Calculated properties

gaseous WOCl4(thf), name: tetrachlorooxo(tetrahydrofuran)tungsten by G0W0@ωB97X-D3(BJ)//ωB97X-D3(BJ) (remark: not checked against measurements) => binding energy of occupied level 25 (counted from the highest, with levels of like energy grouped) 25.2 eV, binding energy of occupied level 26 (counted from the highest, with levels of like energy grouped) 25.8 eV, binding energy of occupied level 27 (counted from the highest, with levels of like energy grouped) 29.1 eV, binding energy of occupied level 28 (counted from the highest, with levels of like energy grouped) 32.9 eV
gaseous Mo(NtBu)2(NMe2)2, name: bis(tert-butylimido)bis(dimethylamido)molybdenum by G0W0@ωB97X-D3(BJ)//ωB97X-D3(BJ) (remark: not checked against measurements) => binding energy of occupied level 25 (counted from the highest, with levels of like energy grouped) 26.8 eV
gaseous Ru(CO)3(tBu-dad), name: tricarbonyl(1,4-di-tert-butyl-1,4-diazabutadiene)ruthenium by G0W0@ωB97X-D3(BJ)//ωB97X-D3(BJ) (remark: not checked against measurements) => binding energy of occupied level 25 (counted from the highest, with levels of like energy grouped) 18.2 eV, binding energy of occupied level 26 (counted from the highest, with levels of like energy grouped) 18.4 eV, binding energy of occupied level 27 (counted from the highest, with levels of like energy grouped) 18.6 eV, binding energy of occupied level 28 (counted from the highest, with levels of like energy grouped) 19.1 eV, binding energy of occupied level 29 (counted from the highest, with levels of like energy grouped) 21.7 eV, binding energy of occupied level 30 (counted from the highest, with levels of like energy grouped) 22.5 eV
gaseous AlMe(hfac), name: (hexafluoroacetylacetonato)(methyl)aluminium by G0W0@ωB97X-D3(BJ)//ωB97X-D3(BJ) (remark: not checked against measurements) => binding energy of occupied level 25 (counted from the highest, with levels of like energy grouped) 21.0 eV, binding energy of occupied level 26 (counted from the highest, with levels of like energy grouped) 21.9 eV, binding energy of occupied level 27 (counted from the highest, with levels of like energy grouped) 23.3 eV, binding energy of occupied level 28 (counted from the highest, with levels of like energy grouped) 23.6 eV, binding energy of occupied level 29 (counted from the highest, with levels of like energy grouped) 24.6 eV, binding energy of occupied level 30 (counted from the highest, with levels of like energy grouped) 25.7 eV